- SbNbTe4 (P-6m2): r²SCAN+rVV10 density of electronic states g(E) within roughly 0.2 eV on either side of the Fermi level 0.782 states/eV per atom
- SiSn (P3m1, trigonal): DFT-PBEsol density of electronic states g(E) within roughly 0.2 eV on either side of the Fermi level 0.144 states/eV per atom
- NiSi (nickel monosilicide) (P6$_{3}$/mmc, hexagonal), wurtzite input cell: DFT-PBE density of electronic states g(E) within roughly 0.2 eV on either side of the Fermi level 0.475 states/eV per atom
- NiAs-type TiAs (P63/mmc), -0.8% biaxial strain in the (0001) plane: DFT-PBEsol density of electronic states g(E) within roughly 0.2 eV on either side of the Fermi level 0.809 states/eV per atom, mean magnitude of the group velocity on the Fermi surface 3.035 10⁵ m/s, strain energy E$_{s}$ 1.440 meV atom⁻¹, mean in-plane stress (negative in compression) -0.978 GPa
- Mn$_{2}$SbBr (R3m, rhombohedral): DFT (LDA) density of electronic states g(E) within roughly 0.2 eV on either side of the Fermi level 0.497 states/eV per atom, mean magnitude of the group velocity on the Fermi surface 2.657 10⁵ m/s, largest atomic spin magnetic moment 3.399 μB
- Re$_{2}$Se$_{3}$S, free-standing 2D crystal: DFT-PBE density of electronic states g(E) within roughly 0.2 eV on either side of the Fermi level 0.264 states/eV per atom
- IrCu2Al3 (Fmm2): DFT-PBE density of electronic states g(E) within roughly 0.2 eV on either side of the Fermi level 0.383 states/eV per atom
- Ni$_{3}$PtSi$_{4}$ (Pm, monoclinic), ε$_{biax}$ = +1.5% in the (001) plane, all other strains zero: AM05 density of electronic states g(E) within roughly 0.2 eV on either side of the Fermi level 0.281 states/eV per atom